Simulation summary

compound	system	theory	lowest Wiberg bond order from Al to the ligand's phosphoryl O	highest Wiberg bond order from Al to the ligand's phosphoryl O	minimum aluminum–water Wiberg bond index	maximum Al–OH₂ Wiberg bond index
[Al(C2H5O7P2)(H2O)4](aq)	octahedral, singlet, ligand bound by 2 phosphoryl O, protonated at alcohol O and phosphoryl O; ligand, in any protonation state: 1-hydroxyethane-1,1-diphosphonate	ωB97M-V/SMD//B3LYP-D4 with no outer waters	0.45	0.48	0.34	0.37